Computed values

crystal; symmetry; case; functional; result
orthorhombic CdBaSiS₄; Ama2; -; DFT (PBEsol); enthalpy of formation -1.19 eV/atom
orthorhombic NiZn₂O₄; Imma; -; r2SCAN+U; net magnetization 0.00 Bohr magnetons per atom
monoclinic In₃CsS₅; P2₁/c; -; r2SCAN+rVV10; cell volume per atom 30.2 Å^3/atom
rhombohedral Ga₃Co₄Ta; R-3m; -; r2SCAN meta-GGA; "largest site-resolved magnetic moment 0.84 μB; saturation magnetization 0.30 T; unsigned degree of spin polarisation at EF 21 %; energy of the lowest non-ferromagnetic order relative to the ferromagnetic state 13 meV per magnetic atom"
MgNi3O7; R-3; temperature: 300, mass of: Mg, mass: 6.0; Boltzmann equation in r2SCAN, with Mg's mass set to 6; "relative coherence contribution to the lattice thermal conductivity at 300 K (BTE, r2SCAN, one element's mass changed) 1.04 %; 4-phonon to total scattering rate ratio τ_4ph⁻¹/τ_tot⁻¹ for heat-carrying modes with one element's mass rescaled (phonon BTE, r2SCAN, 300 K) 2.4 %; phonon MFP at 50% κL accumulation at 300 K from the r2SCAN BTE with the atomic mass of one element modified 162.6 nm; lattice thermal conductivity along the a axis at 300 K from the Boltzmann transport equation in r2SCAN with the atomic mass of one element changed 69.40 W/mK; b-axis lattice thermal conductivity at 300 K (BTE, r2SCAN) with the atomic mass of one element changed 69.40 W/mK; c-axis lattice thermal conductivity at 300 K from the Boltzmann transport equation in r2SCAN with the atomic mass of one element altered 8.95 W/mK"
MnAlSi; I4mm; -; r2SCAN meta-GGA; "κ_lat along the a axis at 300 K from the phonon Boltzmann equation in r2SCAN 37.38 W/mK; lattice thermal conductivity along the b axis at 300 K (BTE, r2SCAN) 37.38 W/mK; lattice contribution to the c-axis thermal conductivity at 300 K from Boltzmann transport theory at the r2SCAN level 32.17 W/mK; κ-weighted median phonon MFP (r2SCAN, BTE, 300 K) 29.5 nm; direction-averaged phonon thermal conductivity of the isotopically pure crystal at 300 K from the Boltzmann transport equation with r2SCAN 36.08 W/mK; four-phonon contribution to the total scattering rate of heat-carrying phonons at 300 K (BTE, r2SCAN) 5.0 %"
KNiH3; Pm-3m; -; r2SCAN meta-GGA; "largest site-resolved magnetic moment 1.11 μB; saturation magnetization 0.00 T; energy of the lowest non-ferromagnetic order relative to the ferromagnetic state -232 meV per magnetic atom"
HgCd3Se4; P-4m2; -; Boltzmann equation in r2SCAN+rVV10; "proportion of κL due to wave-like phonon tunnelling at 300 K (Boltzmann equation, r2SCAN) 11.98 %; lattice thermal conductivity anisotropy ratio κ_max/κ_min at 300 K (BTE, r2SCAN) 1.58; lattice thermal conductivity along the least conductive direction at 300 K (BTE, r2SCAN) 0.62 W/mK; r2SCAN+vdW average phonon linewidth-to-frequency ratio at 300 K 5.0 %; isotropic average of the lattice thermal conductivity tensor at 300 K (Boltzmann transport, r2SCAN meta-GGA) 0.85 W/mK"
Ge2AsTe2; R3m; -; HSE06 with spin-orbit coupling; "spin splitting at the bottom of the conduction band with the HSE06 hybrid functional 14 meV; HSE06 k-linear spin-splitting coefficient at the CBM 0.73 eV Å; Rashba-like share of the spin pattern at the bottom of the conduction band (HSE06 hybrid functional) 60 %; fraction of the CBM spin texture along a single axis (HSE06) 85 %; HSE06 overall share of conduction-band-edge spins along a single axis 47 %; valley splitting at the valence band maximum (HSE06) 0.000 meV"
rhombohedral Mg₆LuNaS₈; R3m; -; HSE06 hybrid DFT; enthalpy of formation -1.68 eV/atom
Co3Te8; R-3; -; r2SCAN+rVV10; enthalpy of formation -0.13 eV/atom
rhombohedral NiHg₃K₂O₆; R-3; -; r2SCAN+U; net magnetization 0.00 Bohr magnetons per atom